According to ωB97M-V/SMD//B3LYP-D4, the aqueous cleavage of the Sn-O bond of SnF3-OSn(OH)3 (a cluster model of SnO2) by OH⁻ (3 further explicit waters, etchant at 1 mol/L, hydrolysis) (remark: this method missed its lab check; includes the metal's uptake of water; the metal may hold too few waters; forms with a further bridge, which can be much lower, were left out) has a reactant complex (RC) electronic energy relative to infinitely separated reactants of -341.8 kJ mol⁻¹, a transition-state electronic energy for Sn–O bond cleavage relative to separated reactants of -274.6 kJ mol⁻¹ and an electronic energy of the product complex relative to the isolated reactants of -301.3 kJ mol⁻¹.
According to ωB97M-V/SMD//B3LYP-D4, the aqueous cleavage of the Si-Ge bond of SiH2-Ge on an edge of a ten-atom cage cut from silicon and capped with H, as on a (100) face, with Si elsewhere (a cluster model of SiGe) by F⁻ (3 further explicit waters, etchant at 1 mol/L, associative path) (remark: this method missed its lab check) has a reactant complex (RC) electronic energy relative to infinitely separated reactants of -27.4 kJ mol⁻¹, a ΔE‡_el (separated reactants → TS1, Si-F bond formation) of -15.0 kJ mol⁻¹, a relative electronic energy of the first intermediate (adduct, separated reactants = 0) of -27.4 kJ mol⁻¹, an electronic energy of IM2 (bond cleaved, new group attached to the centre) with respect to the isolated reactants of -15.9 kJ mol⁻¹, an electronic energy of the third transition state relative to the separated reactants, Si-O forms and H transfer of 28.8 kJ mol⁻¹ and an electronic energy of the product complex relative to the isolated reactants of -72.1 kJ mol⁻¹.
According to ωB97M-V/SMD//B3LYP-D4, the aqueous cleavage of the Si-N bond of SiF3-N(CH3)SiH3 (a cluster model of SiCN) by HF (3 further explicit waters, etchant at 1 mol/L, associative path) (remark: this method missed its lab check) has a reactant complex (RC) electronic energy relative to infinitely separated reactants of -21.1 kJ mol⁻¹, an electronic energy of the first saddle point (Si–F bond making with H transfer) relative to the separated-reactant asymptote of -13.9 kJ mol⁻¹, a relative electronic energy of the first intermediate (adduct, separated reactants = 0) of -55.9 kJ mol⁻¹, a relative electronic energy of TS2 (H transfer, separated reactants as zero) of -50.0 kJ mol⁻¹, an electronic energy ΔE of intermediate 2 (adduct) referenced to the free reactants of -90.5 kJ mol⁻¹ and an electronic energy of the third transition state (formation of the Si–O bond) with respect to the isolated reactants of -83.2 kJ mol⁻¹.
At the ωB97M-V/SMD//B3LYP-D4 level, OH⁻ attack, with N(CH3)4⁺, on the Si-Si bond of SiH-Si in water, at a corner site of a ten-atom Si cluster capped with H that models a Si(111) surface (3 further explicit waters, etchant at 1 mol/L, its parts already together, associative path) (remark: this method missed its lab check) shows a reactant complex (RC) electronic energy relative to infinitely separated reactants of -34.7 kJ mol⁻¹, a ΔE‡_el (separated reactants → TS1, Si-O bond formation) of -15.7 kJ mol⁻¹, a relative electronic energy of the first intermediate (adduct, separated reactants = 0) of -51.7 kJ mol⁻¹, an electronic energy of IM2 (bond cleaved, new group attached to the centre) with respect to the isolated reactants of -44.3 kJ mol⁻¹, a relative electronic energy of TS3 (H transfer, separated reactants set to zero) of -10.1 kJ mol⁻¹ and an electronic energy of the product complex relative to the isolated reactants of -107.3 kJ mol⁻¹.
According to ωB97M-V/SMD//B3LYP-D4, the aqueous cleavage of the Si-O bond of Si(OH)3-OSi(OSiH3)3 (a cluster model of SiO2) by water (3 further explicit waters, in pure water, associative path) (remark: this method missed its lab check) has a reactant complex (RC) electronic energy relative to infinitely separated reactants of -46.9 kJ mol⁻¹, a ΔE‡_el (separated reactants → TS1, Si-O bond formation) of -16.0 kJ mol⁻¹, a relative electronic energy of the first intermediate (adduct, separated reactants = 0) of -20.5 kJ mol⁻¹, a relative electronic energy of TS2 (H transfer, separated reactants as zero) of 10.5 kJ mol⁻¹, an electronic energy ΔE of intermediate 2 (adduct) referenced to the free reactants of 4.2 kJ mol⁻¹ and a relative electronic energy of TS3 (H transfer, separated reactants set to zero) of 11.1 kJ mol⁻¹.
At the ωB97M-V/SMD//B3LYP-D4 level, HF/H3O⁺-mediated Hf–O bond cleavage in Hf(OH)3–OAl(OH)2(H2O) in water, a cluster model of doped or mixed HfO2 (3 further explicit waters, etchant at 1 mol/L, its parts already together, a path on which the metal first binds the new group) (remark: this method missed its lab check; includes the metal's uptake of water; the metal may hold too few waters; forms with a further bridge, which can be much lower, were left out) shows a reactant complex (RC) electronic energy relative to infinitely separated reactants of -212.1 kJ mol⁻¹ and a ΔE‡_el (separated reactants → TS1, Hf-F bond formation) of -182.9 kJ mol⁻¹.
At the ωB97M-V/SMD//B3LYP-D4 level, the aqueous cleavage of the Si-Si bond of SiH(OSiH3)(SiH3)-SiH3 (a cluster model of silicon's native oxide) by HF2⁻ with NH4⁺ (3 further explicit waters, etchant at 1 mol/L, its parts already together, associative path) (remark: this method missed its lab check) shows a reactant complex (RC) electronic energy relative to infinitely separated reactants of -26.6 kJ mol⁻¹, an Eel(TS1) − Eel(separated reactants) for Si–F bond formation with 2 H transfers of -2.0 kJ mol⁻¹, a relative electronic energy of the first intermediate (adduct, separated reactants = 0) of -23.5 kJ mol⁻¹, an electronic energy change from the separated reactants to the second transition state, in which the Si–Si bond is cleaved of 20.7 kJ mol⁻¹, an electronic energy of IM2 (bond cleaved, new group attached to the centre) with respect to the isolated reactants of 15.9 kJ mol⁻¹ and an electronic energy of the third transition state relative to the separated reactants (Si-F forms and 3 H transfers) of 29.4 kJ/mol.
At the ωB97M-V/SMD//B3LYP-D4 level, the wet-chemical oxidation by aqueous H2SO5 of the Si-Si bond of SiH2-Si on a Si(100)-like edge of a 10-atom Si cage cluster passivated with H (3 further explicit waters, etchant at 1 mol/L, its parts already together, one-step oxidation) (remark: this method missed its lab check) shows a reactant complex (RC) electronic energy relative to infinitely separated reactants of -24.4 kJ mol⁻¹, an electronic energy of the transition state relative to the separated reactants (2 Si-O bonds form, Si-Si breaks, O-O breaks and 2 H transfers) of 91.4 kJ/mol and an electronic energy of the product complex relative to the isolated reactants of -506.7 kJ mol⁻¹.